Computed values

wurtzite ZnTe (space group P63mc), Hf substituting for Zn, 1 in 18 by r²SCAN => total spin moment per cell 2 μB, largest atomic spin magnetic moment 1.016 μB
CaIn2TiO6 (space group R3), neutral Ti vacancy, periodic cell with 40 atoms by r2SCAN+D3(BJ) => total spin moment per cell 4 μB, largest atomic spin magnetic moment 0.595 μB